{"formula": "KLaS2", "sg": "R-3m", "case": "(11-20)-oriented surface, 6.4 Å film", "xc": "r2SCAN", "surface energy [J/m²]": 0.79}
{"formula": "Sr2MgAu3Al4", "sg": "C222", "case": "Pb_Al (site 1 of 3), 1 in 12", "xc": "r2SCAN", "density of states within about 0.4 eV of the Fermi level [states/eV per atom]": 0.446}
{"formula": "TaMn5Al4", "sg": "P4/mmm", "xc": "r2SCAN+rVV10", "density of states within about 0.4 eV of the Fermi level [states/eV per atom]": 0.626, "spin polarisation near the Fermi level [%]": -22.63, "largest spin moment on one atom [μB]": 3.296}
{"formula": "Ga2Sn2Bi", "sg": "P4/mbm", "case": "(100)-oriented surface, 8.6 Å film", "xc": "r2SCAN+SOC", "calculated band gap [eV]": 0.00}
{"formula": "Pb8Te", "case": "(001) film, about 10 Å thick", "xc": "HSE06", "calculated band gap [eV]": 0.00}
{"formula": "Cu2HgSnTe4", "sg": "I-42m", "case": "Mn substituting for Hg, 1 in 4", "xc": "HSE06", "calculated widest gap near the Fermi level [eV]": 0.294, "calculated gap between filled and empty levels [eV]": 0.294, "net spin moment of the cell [μB]": 5, "largest spin moment on one atom [μB]": 4.600}
{"formula": "MgHf2Pd9", "sg": "P4/mmm", "case": "neutral V_Pd (site 4 of 4), 24-atom cell", "xc": "PBEsol", "density of states within about 0.4 eV of the Fermi level [states/eV per atom]": 0.479}
{"formula": "CaRhAsF", "sg": "P4/nmm", "case": "(101)-oriented surface, 10.8 Å film", "xc": "r2SCAN", "surface energy [J/m²]": 0.82}
{"formula": "Ag3Cu2", "sg": "R-3m", "case": "Pb_Ag (next to 12 Ag), 1 in 21", "xc": "SG4", "density of states within about 0.4 eV of the Fermi level [states/eV per atom]": 0.294}
{"formula": "ScFeSi", "sg": "P4/nmm", "case": "Os_Fe, 1 in 8", "xc": "HSE06", "substitution energy [eV]": -1.20}
{"formula": "BiSF", "sg": "P3m1", "case": "free-standing 2D crystal, 1 layer", "xc": "HSE12", "remark": "doubtful", "electron affinity [eV]": 4.72}
{"formula": "GaAl2N2P", "sg": "P3m1", "case": "C_N (site 1 of 4), 25% C", "xc": "WC", "density of states within about 0.4 eV of the Fermi level [states/eV per atom]": 0.138}
{"formula": "Cu2HgSiS2Se2", "sg": "Fmm2", "case": "(110) surface, 8.3 Å film", "xc": "HSE06", "calculated band gap [eV]": 0.56}
{"formula": "Ni2InGa2", "case": "(10-10) slab, about 11 Å thick (on the ordered crystal's own axes), with Al for the outermost Ga", "xc": "LDA", "work function [eV]": 4.79}
{"formula": "La3Rh2In3", "sg": "C2/m", "case": "(010) surface, 11.9 Å film", "xc": "r2SCAN", "work function [eV]": 3.40}
{"formula": "K2PdS2", "sg": "Cmc21", "case": "(010)-oriented surface, 5.7 Å film", "xc": "PBEsol", "calculated smallest direct gap [eV]": 1.451}
{"formula": "RuO2", "sg": "C2/m", "case": "(001)-oriented surface, 10.8 Å film", "observed": "RuO2 (P42/mnm): work function 4.9 eV", "xc": "vdW-DF-C09", "work function [eV]": 5.45}
{"formula": "LiSbS", "sg": "P21/m", "case": "(100)-oriented surface, 8.8 Å film", "xc": "HSE06", "ionization energy [eV]": 4.92}
{"formula": "NbPd14Au", "sg": "P4/mmm", "case": "neutral Au_Pd (site 2 of 5), 32-atom cell, from the pure elements", "xc": "optB88-vdW", "remark": "doubtful: it includes the strain energy of another functional's geometry", "formation energy [eV]": -0.08}
{"formula": "CsO", "sg": "Cmce", "case": "(110) surface, 15.9 Å film", "xc": "r2SCAN+D4", "electron affinity [eV]": 0.45}
{"formula": "Fr2AgTlI6", "sg": "Fm-3m", "case": "Sn_Tl, 1 in 4", "xc": "r2SCAN", "remark": "doubtful", "substitution energy [eV]": -0.92}
{"formula": "IrCoAl2", "case": "(110) film, about 10 Å thick", "xc": "vdW-DF2", "density of states within about 0.2 eV of the Fermi level [states/eV per atom]": 0.460, "largest spin moment on one atom [μB]": 0.000}
{"formula": "NbWIr2", "sg": "Pmmm", "case": "neutral V_Nb, 32-atom cell", "xc": "r2SCAN+SOC", "density of states within about 0.4 eV of the Fermi level [states/eV per atom]": 0.758}
{"formula": "In3Se4", "sg": "R-3m", "case": "free-standing 2D crystal, 2 layers", "xc": "PBEsol+D3(BJ)", "density of states within about 0.2 eV of the Fermi level [states/eV per atom]": 0.176}